Simulation summary

gaseous Ir(hfac)(C2H4)⁺, doublet, cation of: (ethylene)(hexafluoroacetylacetonato)iridium
functional: ωB97X-D3(BJ)
shortest Ir–O bond length (central atom to ligand): 1.939 Å
maximum Ir–O distance (central atom to ligand): 2.002 Å
r(Ir-C) (center to ligand): 2.153 Å
smallest C2H4-Ir-O angle: 90 degrees
largest C2H4-Ir-O angle: 177 degrees
angle between two Ir–O bonds: 94 degrees

gaseous Ir(acac)(CO), name: (acetylacetonato)(carbonyl)iridium
functional: ωB97X-D3(BJ)
shortest Ir–O bond length (central atom to ligand): 1.952 Å
maximum Ir–O distance (central atom to ligand): 2.015 Å
r(Ir-C) (center to ligand): 1.833 Å
min ∠C-Ir-O: 90 degrees
max. bond angle C-Ir-O: 175 degrees
angle between two Ir–O bonds: 94 degrees

Ir(111) under a methylated silica monolayer that faces it with 4 metal-bound oxygens per Si8O12 cell, as a model for low-κ dielectrics
functional: r2SCAN+rVV10
remark: an idealized interface
minimum Ir–O interatomic distance: 1.98 Å
minimum Ir–Si interatomic distance: 3.33 Å
work function including the monolayer's own dipole: 4.45 eV
Bader charge of the monolayer per cell: -2.12 e

gaseous IrO(OH)⁺, doublet, cation of: hydroxooxoiridium
functional: ωB97X-D3(BJ)
shortest Ir–O bond length (central atom to ligand): 1.622 Å
maximum Ir–O distance (central atom to ligand): 1.761 Å
angle between two Ir–O bonds: 179 degrees